DFT results

| compound | case | theory | remark | result |
|---|---|---|---|---|
| neutral P atom interacting with a neutral Hf atom in vacuum | lowest electronic state found, unrestricted calculation | scalar-relativistic Hartree-Fock | unlike r2SCAN's | difference between the numbers of majority- and minority-spin electrons at 0.25 Å 3; difference between the numbers of majority- and minority-spin electrons at 0.9 Å 3; difference between the numbers of majority- and minority-spin electrons at 1.3 Å 3; difference between the numbers of majority- and minority-spin electrons at 1.4 Å 3 |
| neutral P atom interacting with a neutral Br atom in vacuum | lowest electronic state found, unrestricted calculation | scalar-relativistic r²SCAN | - | difference between the numbers of majority- and minority-spin electrons at 1.8 Å 2; difference between the numbers of majority- and minority-spin electrons at 2 Å 2 |
| neutral Li atom interacting with a neutral C atom in vacuum | lowest electronic state found, unrestricted calculation | scalar-relativistic r²SCAN | - | difference between the numbers of majority- and minority-spin electrons at 0.25 Å 1; difference between the numbers of majority- and minority-spin electrons at 0.3 Å 1; difference between the numbers of majority- and minority-spin electrons at 0.35 Å 1; difference between the numbers of majority- and minority-spin electrons at 0.4 Å 1; difference between the numbers of majority- and minority-spin electrons at 0.45 Å 1; difference between the numbers of majority- and minority-spin electrons at 0.5 Å 1 |
| an isolated pair of neutral Li atoms | lowest electronic state found, spin-unrestricted | scalar-relativistic CCSD(T) | unlike r2SCAN's | difference between the numbers of majority- and minority-spin electrons at 0.5 Å 0.00; difference between the numbers of majority- and minority-spin electrons at 0.6 Å 0.00 |